Computed values

According to r²SCAN on r²SCAN+rVV10 geometries, a surface Si atom (bonded to 4 O, and to C of the adsorbate; 1.4 Å below the adsorbate-free surface's top heavy atom) beside intact adsorbed (2,4-dimethylpentadienyl)(ethylcyclopentadienyl)ruthenium on dehydrated amorphous SiO₂ with strained, exposed Si sites and 1.4 free OH/nm² (surface coverage 0.69 nm⁻²) (remark: one small patch, and a learned potential made the glass; the surface is metastable, as it has a lower form) has a Bader charge of Si (ground state) of 3.16 e and a Bader charge of Si (with the core hole, counting its charge) of 2.97 e.
At the r²SCAN on r²SCAN+rVV10 geometries level, a surface Si atom (bonded to 3 N; 0.5 Å below the surface's top heavy atom; one of 9 alike) of clean β-Si₃N₄(0001) slab (remark: the surface is metastable, as it has a lower form; less sure, as electrons probably drifted into a level that the hole pulls down) shows a Bader charge of Si (with the core hole, counting its charge) of 2.68 e.
At the r²SCAN on r²SCAN+rVV10 geometries level, a surface Si atom (bonded to 3 Si, and to N of the adsorbate; 0.4 Å below the adsorbate-free surface's top heavy atom; one of 2 alike) beside intact adsorbed Zr(NMe2)4 on bare Si(100), with buckled dimers (p(2×2)) (coverage 0.85 per nm²) shows a Bader charge of Si (ground state) of 0.43 e and a Bader charge of Si (with the core hole, counting its charge) of -0.49 e.